DFT results

* Ca<sub>3</sub>Ga<sub>4</sub>Si<sub>2</sub> [C2/m]: HSE06 (remark: doubtful: it includes the strain energy of another functional's geometry) E<sub>f</sub> -0.49 eV per atom
* WSi4C5 [P3m1], Ga substituting for Si (site 2 of 4), 1 in 16: PBEsol near-Fermi-level density of states (DOS, window half-width ≈ 0.4 eV) 0.217 states/eV per atom
* ZrBrCl, point defect Br<sub>Cl</sub><sup>0</sup> in a sheet, calculated in a cell of 36 atoms: HSE06 (remark: doubtful) VBM depth below vacuum 4.30 eV
* Ti3Zn2O [P4132]: PBEsol bulk modulus B 160 GPa
* Rb<sub>2</sub>K<sub>2</sub>OBr<sub>2</sub> [I4/mmm]: HSE06 E<sub>f</sub> -1.54 eV per atom
* BaHfAsPO<sub>8</sub> [Cm]: CAM-B3LYP calculated band gap 9.62 eV
* V2W [Fd-3m], neutral V-on-W antisite, 24-atom cell: TPSS near-Fermi-level density of states (DOS, window half-width ≈ 0.4 eV) 0.603 states/eV per atom
* KN2O2SF5 [P21/m]: r²SCAN+D3(BJ) unit-cell parameter a 5.133 angstrom, b-axis length 5.338 angstrom, c 10.57 angstrom
* Ba<sub>3</sub>CaPd<sub>2</sub>O<sub>6</sub> [C2]: MACE-MPA-0 (machine-learned potential) E<sub>f</sub> -2.07 eV per atom
* BaSrAg<sub>2</sub>Te<sub>2</sub>F<sub>2</sub> [P4mm], point defect Ca<sub>Sr</sub>, 1/4 substitution: PET-OMat-S (machine-learned potential) ΔE<sub>sub</sub> 0.41 eV
* Cr<sub>2</sub>InS<sub>4</sub> [I4<sub>1</sub>/amd], vanadium-on-Cr substitution, 1/8 substitution: HSE06 total spin moment per cell 26.32 μ_B, highest spin moment of any atom 3.347 μ_B
* Mg6IrBi2 [P31m], point defect Co_Ir, substitution level 1/6: r²SCAN near-Fermi-level density of states (DOS, window half-width ≈ 0.4 eV) 0.323 states/eV per atom, spin polarization ratio near the Fermi energy -2.80 %, highest spin moment of any atom 1.291 μ_B
* Pt5P2 [C2/c], (001) surface, 7.3 Å film: r²SCAN near-Fermi-level density of states (DOS, window half-width ≈ 0.2 eV) 0.515 states/eV per atom
* HfVSn<sub>2</sub>O<sub>8</sub> [Immm]: r²SCAN+rVV10 cell volume per atom 11.6 Å3/atom
* VTiTaC3 [P3m1], neutral O interstitial, 24-atom cell, from the pure elements: r²SCAN+rVV10 defect formation enthalpy ΔH<sub>f</sub> 2.62 eV
* YSc<sub>2</sub>Al [P4mm], point defect Pb<sub>Al</sub>, 1/8 substitution: PBEsol near-Fermi-level density of states (DOS, window half-width ≈ 0.4 eV) 1.182 states/eV per atom